1. CsPdRbSe2(100) surface (Imm2), 3.8 Å thick: HSE06 hybrid DFT theoretical band gap 1.28 eV
2. GeMg2O4 (Pbam): r2SCAN meta-GGA theoretical band gap 4.22 eV [experiment: GeMg2O4 (spinel, Fd-3m): optical gap 5.1 eV (film, spectroscopic ellipsometry)]